Fe3GeH (Pm-3m) | r2SCAN | largest atomic moment 2.47 μB | magnetisation 1.79 T | size of the spin polarisation at Fermi level 41 % | lead of parallel spins over the best other order 31 meV per magnetic atom
AsFeGe4 (P3m1) | r2SCAN | net moment 0.0 μB per atom